| compound | space group | case | method | bulk modulus K [GPa] |
|---|---|---|---|---|
| HfZrC | Imma | - | PBEsol | 144 |
| NiAs-type PtBi | P63/mmc | - | r2SCAN | 119 |
| YMnB | P4/nmm | - | r2SCAN | 78 |
| C4AF (Ca2FeAlO5) | Ima2 | - | r2SCAN+U | 142 |
| MoNiP8 | P-31c | - | r2SCAN | 146 |
| Y2Ga2SnGe2O12 | P-1 | spin-unpolarized | r2SCAN+U+rVV10 | 112 |
| ThNiSi | I4_1md | - | r2SCAN | 128 |
| AgAsSe | Pnma | - | r2SCAN | 48 |
| CsCl-type ZrRu | - | - | r2SCAN | 193 |
| PbSn3Te4 | Pm-3m | - | r2SCAN+rVV10 | 46 |
| Mn3CuAl4 | Pmmm | - | r2SCAN | 100 |
| Na2Ca3Al2F14 | I2_13 | - | r2SCAN | 62 |